First-principles data

At the r²SCAN level, Mg3MoO6 (R3) shows a shear modulus of 79 GPa and a Young's modulus of 202 GPa.

At the r²SCAN+rVV10 with HSE06 band edges level, P63/mmc V2AlC(0001) on Fm-3m PbS(100) (remark: this method failed a lab check: a barrier's change between two metals on one substrate) shows a hole barrier of 0.164 eV.